Calculated properties

Q: What does r2SCAN+rVV10 give for the ligand transfer F* + SiCl2(CH3)2 → Cl* + SiFCl(CH3)2, which hands Cl to a top Ga atom (originally bonded to 5 F) on GaF3(01-12) at its fivefold site (2.01 nm² cell) (remark: not checked against measurements)?
A: The energy of the most strongly bound state found relative to the separated reactants is -2.07 eV.